Computed values

Calculations on Si2N2O (Cmc21, #36) (sinoite, cell setting a > b > c, stretched along [010] with the remaining stresses relaxed) with r2SCAN yield a tensile stress (true) at 15% extension of 34.9 GPa, a tensile stress (true) at 17.5% extension of 39.6 GPa, a tensile stress (true) at 20% extension of 43.7 GPa, a tensile stress (true) at 22.5% extension of 47.2 GPa, a tensile stress (true) at 25% extension of 50.0 GPa and a tensile stress (true) at 27.5% extension of 52.2 GPa.